Q: What does PBE+D3(BJ) give for GaB3N2As2 [Cm] (on the lattice of GaB3N2P2)?
A: The density of states within about 0.2 eV of the Fermi level is 0.121 states/eV per atom.

Q: What does r²SCAN give for Ru2PtAgAl [I4mm]?
A: The density of states within about 0.2 eV of the Fermi level is 1.056 states/eV per atom.

Q: What does GGA-PBEsol give for Ni [Im-3m, #229] (at p = 10 GPa)?
A: The density of states within about 0.2 eV of the Fermi level is 1.739 states/eV per atom and the mean Fermi velocity is 3.040 10⁵ m/s.

Q: What does GGA-PBE give for Nb3V2N5 [Amm2, #38] (biaxial ε∥ = -1%, (100) plane)?
A: The density of states within about 0.2 eV of the Fermi level is 0.135 states/eV per atom.

Q: What does GGA-PBEsol give for MnCoPdNi [Pmmm, #47] (+1% equibiaxial strain in (001), other strain components zero)?
A: The density of states within about 0.2 eV of the Fermi level is 1.219 states/eV per atom, the spin polarisation near the Fermi level is -18.62 %, the largest spin moment on one atom is 3.218 μB, the energy relative to the unstrained cell is 2.329 meV/atom and the mean in-plane stress, positive in tension is 3.476 GPa.

Task: estimate the GGA-PBE result for V2O3 [R-3m, #166] (at p = 2 GPa).
Answer: density of states within about 0.2 eV of the Fermi level 0.383 states/eV per atom

Q: What does GGA-PBE give for Mo2Ru3 [P-3m1, #164]?
A: The density of states within about 0.2 eV of the Fermi level is 0.987 states/eV per atom.

Task: estimate the GGA-PBEsol result for TiNiTl [P-62m, #189].
Answer: density of states within about 0.2 eV of the Fermi level 0.684 states/eV per atom, spin polarisation near the Fermi level 29.32 % and largest spin moment on one atom 0.243 μB

Task: estimate the GGA-PBEsol result for InBi [Immm, #71].
Answer: density of states within about 0.2 eV of the Fermi level 0.442 states/eV per atom and mean Fermi velocity 11.53 10⁵ m/s

Q: What does GGA-PBE give for Pd3Ni3GeSi2 [P-6, #174]?
A: The density of states within about 0.2 eV of the Fermi level is 0.270 states/eV per atom.

Task: estimate the GGA-PBE result for γ-TiCu (at p = 8 GPa).
Answer: density of states within about 0.2 eV of the Fermi level 0.587 states/eV per atom and mean Fermi velocity 3.866 10⁵ m/s

Q: What does GGA-PBE give for Al (biaxial ε∥ = +2%, (001) plane)?
A: The density of states within about 0.2 eV of the Fermi level is 0.394 states/eV per atom, the mean Fermi velocity is 15.19 10⁵ m/s and the mean in-plane stress, positive in tension is 2.847 GPa.

Q: What does optB88-vdW+U give for BiVAs2Cl2 [Pm, #6]?
A: The density of states within about 0.2 eV of the Fermi level is 0.274 states/eV per atom, the spin polarisation near the Fermi level is -12.99 % and the largest spin moment on one atom is 2.478 μB.

Q: What does GGA-PBE give for Mn4SnN4 [P-43m, #215] (using the Cu4SnN4 cell parameters) (remark: doubtful)?
A: The density of states within about 0.2 eV of the Fermi level is 0.573 states/eV per atom, the spin polarisation near the Fermi level is 49.39 % and the largest spin moment on one atom is 2.701 μB.

Task: estimate the GGA-PBEsol result for PtPdNi2Si4 [Pm].
Answer: density of states within about 0.2 eV of the Fermi level 0.271 states/eV per atom

Q: What does GGA-PBEsol give for NiAg2In [P3m1, #156] (at p = 4 GPa)?
A: The density of states within about 0.2 eV of the Fermi level is 0.521 states/eV per atom and the mean Fermi velocity is 5.542 10⁵ m/s.

Task: estimate the SCAN result for SrCu2Ge2 [I4/mmm, #139] (using the LaCu2Ge2 cell parameters).
Answer: density of states within about 0.2 eV of the Fermi level 0.296 states/eV per atom

Task: estimate the r²SCAN result for Mo2Ag2Cu [I4mm, #107] (+6.75% [100]/[001] shear strain).
Answer: density of states within about 0.2 eV of the Fermi level 0.698 states/eV per atom

Q: What does GGA-PBE give for CaIn2Si2 [P4mm] (+2% biaxial strain in the (001) plane) (remark: doubtful)?
A: The density of states within about 0.2 eV of the Fermi level is 0.186 states/eV per atom.

Task: estimate the r²SCAN result for HfV2W3 [Cmmm].
Answer: density of states within about 0.2 eV of the Fermi level 0.917 states/eV per atom

Task: estimate the GGA-PBEsol result for Cu2NiSn [Amm2, #38] (biaxial ε∥ = -1%, (001) plane).
Answer: density of states within about 0.2 eV of the Fermi level 0.438 states/eV per atom, energy relative to the unstrained cell 1.868 meV/atom and mean in-plane stress, positive in tension -2.172 GPa

Q: What does PBE+rVV10L give for VWN2 [Pmm2, #25] (-2.4% [001] uniaxial strain)?
A: The density of states within about 0.2 eV of the Fermi level is 0.472 states/eV per atom, the mean Fermi velocity is 4.017 10⁵ m/s, the energy relative to the unstrained cell is 10.41 meV/atom and the uniaxial stress, positive in tension is -14.85 GPa.

Q: What does LDA give for Ir2Au2Ga3Al3 [Pm, #6] (+0.8% [001] uniaxial strain)?
A: The density of states within about 0.2 eV of the Fermi level is 0.215 states/eV per atom, the energy relative to the unstrained cell is 0.513 meV/atom and the uniaxial stress, positive in tension is 1.298 GPa.

Task: estimate the LDA result for RuCo2Cu [C2/m] (remark: not the ground state).
Answer: density of states within about 0.2 eV of the Fermi level 1.540 states/eV per atom, mean Fermi velocity 2.111 10⁵ m/s, spin polarisation near the Fermi level -7.50 % and largest spin moment on one atom 0.701 μB

Q: What does LDA (VWN) give for L11 PtPd [R-3m] (at 3 GPa)?
A: The density of states within about 0.2 eV of the Fermi level is 1.793 states/eV per atom and the mean Fermi velocity is 3.608 10⁵ m/s.

Task: estimate the GGA-PBE result for cubic perovskite BaNbO3 [Pm-3m] (+1.5% shear strain between [110] and [001]).
Answer: density of states within about 0.2 eV of the Fermi level 0.262 states/eV per atom, energy relative to the unstrained cell 0.796 meV/atom and shear stress 1.211 GPa

Task: estimate the vdW-DF2 result for HfZrTi2Si4 [Pm, #6] (biaxial ε∥ = +2.25%, (010) plane).
Answer: density of states within about 0.2 eV of the Fermi level 0.327 states/eV per atom

Task: estimate the GGA-PBEsol result for AuIn4 [C2/m, #12] (-0.8% [010] uniaxial strain).
Answer: density of states within about 0.2 eV of the Fermi level 0.398 states/eV per atom, energy relative to the unstrained cell 0.220 meV/atom and uniaxial stress, positive in tension -0.353 GPa

Task: estimate the LDA result for GePb4C5 [R3m].
Answer: density of states within about 0.2 eV of the Fermi level 0.211 states/eV per atom

Q: What does revPBE give for rock salt ScN (biaxial ε∥ = +2.4%, (001) plane)?
A: The density of states within about 0.2 eV of the Fermi level is 0.014 states/eV per atom, the energy relative to the unstrained cell is 15.04 meV/atom and the mean in-plane stress, positive in tension is 8.458 GPa.

Q: What does GGA-PBEsol give for AuCu3Sn4 [P2/m, #10] (biaxial ε∥ = +1.5%, (001) plane)?
A: The density of states within about 0.2 eV of the Fermi level is 0.330 states/eV per atom and the mean in-plane stress, positive in tension is 1.643 GPa.

Task: estimate the optB86b-vdW result for In2Sn [Fm-3m] (on the lattice of Mg2Sn) (remark: doubtful).
Answer: density of states within about 0.2 eV of the Fermi level 0.200 states/eV per atom